Simulation summary

Task: estimate the r²SCAN+rVV10 result for a gain peak (mostly the Ge-H stretch of GeH bonded to three Si) in the infrared difference spectrum (after less before, reacting groups only, field normal to the surface, 20 cm-1 line width) of the step PH3(g) → PH2* + H* (at the two atoms of one dimer (bare Si and bare Ge)) on adsorbate-free Si(001)-(2x1) (2.4 nm² cell) (remark: not checked against measurements; this method's intensities are noisy on Si and Ge, and weak ones by twofold or more; the product may have lower forms).
Answer: increase in infrared intensity per cell (equivalent single line of the same height) 19 km/mol

Q: What does r²SCAN+rVV10 give for a gain peak (mostly the Si-O stretch of OH bonded to Si; the higher in wavenumber of 2 such) in the infrared difference spectrum (after less before, reacting groups only, field normal to the surface, 20 cm-1 line width) of the step O-SiHCl2* + H2O → O-SiHCl(OH)* + HCl (earlier: SiHCl3 binds at O-H and loses Cl as HCl) on amorphous SiO2 surface with 4.1 OH groups per nm² (1.5 nm² cell) (remark: not checked against measurements; one small patch, and a learned potential made the glass; the product may have lower forms)?
A: The increase in infrared intensity per cell (equivalent single line of the same height) is 22 km/mol.

Task: estimate the r²SCAN+rVV10 result for a gain peak (mostly the antisymmetric deformation of CH3 bonded to Si; the lower in wavenumber of 2 such) in the infrared difference spectrum (after less before, reacting groups only, field normal to the surface, 20 cm-1 line width) of the step O-H* + SiMe3Cl → O-SiMe3* + HCl on hydroxylated α-Al2O3(0001) surface with 15.3 bridging OH groups per nm² (1.4 nm² cell) (remark: not checked against measurements; the product may have lower forms).
Answer: increase in infrared intensity per cell (equivalent single line of the same height) 1.2 km/mol